baddeleyite (ZrO2), aluminum on the zirconium site paired with yttrium on the zirconium site, charge -1, spin 1/2, about C1 symmetry, nucleus: Zr with 7 O at 2.03 to 2.33 Å, 3.72 Å from the atom with the most spin
functional: r²SCAN on HSE06 geometries
remark: this charge is never the stable one
⁹¹Zr nuclear quadrupole coupling constant (NQCC): -28.2 MHz
N↑ − N↓ in the atom's Voronoi cell: -0.001 electrons